Q: What does DFT-r2SCAN give for BaHfLi₂Se₄ (space group #121)?
A: The ΔHf is -1.69 eV per atom.